Simulation summary

Au$_{3}$Ir$_{4}$PtTi$_{8}$Zn$_{2}$ (No. 65)
functional: r²SCAN
formation energy: -0.68 eV per atom

AlCuTe$_{2}$ (No. 14)
functional: r²SCAN+rVV10
volume: 26.9 Å³ per atom

rhombohedral BiAlO3 (R3c), (02-21) surface
functional: r²SCAN
remark: from the mean of two faces 0.9 eV apart
semilocal ionisation energy: 6.18 eV
semilocal electron affinity: 2.74 eV

CdMn$_{2}$Te$_{4}$Zn (No. 111)
functional: r²SCAN+rVV10
formation energy: -0.53 eV per atom

2-MnP$_{4}$
functional: r²SCAN
formation energy: -0.35 eV per atom

C$_{5}$CaMg$_{2}$Mn$_{2}$N$_{10}$ (No. 12)
functional: r²SCAN+rVV10
density: 2.87 g/cm³
energy above competing phases: 16 meV/atom
cohesive energy: 5.61 eV/atom

ordered BeTe$_{0.25}$Se$_{0.75}$ (No. 156), hydrogen interstitial defect (H$_{i}$)
functional: the study of a defect (r²SCAN+rVV10, against HSE06's band edges)
defect's formation energy in mid-gap, under the growth that favours it: 1.27 eV

RbCa5Ta2Nb4O19 (Pmc21)
functional: r²SCAN
magnetic moment: 0.00 μB per atom

Hf$_{2}$Si$_{2}$Ti(110) (No. 127)
functional: r²SCAN
surface energy: 2.45 J/m²

Ge$_{3}$Mg$_{4}$Sr (No. 123)
functional: r²SCAN
volume: 22.6 Å³ per atom

CaCoP (No. 62)
functional: r²SCAN
magnetic moment: 0.00 μB per atom

Al2Cr4O9 (P321)
functional: HSE06
largest atomic moment: 2.44 μB
magnetisation: 0.00 T
lead of parallel spins over the best other order: -71 meV per magnetic atom

Al$_{2}$GeMgO$_{6}$ (No. 74)
functional: HSE06
volume: 9.6 Å³ per atom

NbRh (No. 123)
functional: r²SCAN
root-mean-square Fermi velocity: 6.72 10⁵ m/s
plasma frequency along a: 7.62 eV
plasma frequency along b: 7.62 eV
plasma frequency along c: 7.81 eV

KRh14Te2 (P4/mmm)
functional: r²SCAN+rVV10
shear modulus: 70 GPa
Young's modulus: 174 GPa

Hf$_{3}$N$_{4}$Zr$_{2}$ (No. 12)
functional: r²SCAN
shear modulus: 125 GPa
Young's modulus: 317 GPa

Pd$_{6}$Rh$_{2}$TeZn$_{6}$ (No. 99)
functional: r²SCAN
magnetic moment: 0.00 μB per atom

Al$_{21}$LaNa$_{2}$NiO$_{35}$ (No. 2)
functional: r²SCAN
formation energy: -3.16 eV per atom

Ca$_{4}$I$_{12}$LiNaRb$_{2}$ (No. 12)
functional: r²SCAN
shear modulus: 6 GPa
Young's modulus: 15 GPa

Cl$_{4}$MgNa$_{2}$ (No. 74)
functional: r²SCAN+rVV10
bulk modulus: 28 GPa

FeScTe (F-43m)
functional: r²SCAN
largest atomic moment: 1.71 μB
magnetisation: 0.20 T
size of the spin polarisation at Fermi level: 100 %
lead of parallel spins over the best other order: 16 meV per magnetic atom

Ga$_{2}$SiTe (No. 122)
functional: r²SCAN+rVV10
shear modulus: 36 GPa
Young's modulus: 89 GPa

Cd$_{3}$Se$_{2}$Te (No. 156)
functional: HSE06
calculated least direct gap: 0.85 eV
calculated band gap with spin-orbit coupling: 0.55 eV

CuLa$_{3}$Mg$_{3}$Ni$_{2}$(10-10) (No. 189), spin polarization neglected
functional: r²SCAN
surface energy: 0.94 J/m²